compound, system, theory, Ga-O bond length (avg.) [Å], Ga-C bond length (avg.) [Å], Ga-N bond length (avg.) [Å], nearest H–H distance between neighbouring molecules [Å], shortest intermolecular nitrogen–hydrogen contact distance [Å], shortest intermolecular carbon–hydrogen contact distance [Å]
solid Ga2(C12H26N2O2)2(Me)2 (C12H26N2O2 has SMILES CN(C)CCN(CC(C)(C)[O-])CC(C)(C)[O-]), "molecular crystal, space group P21/c, 2 formula units per primitive cell, hypothetical packing copied from the Al analogue", rev-vdW-DF2, 1.957, 1.969, 2.342, 2.14, 2.62, 2.84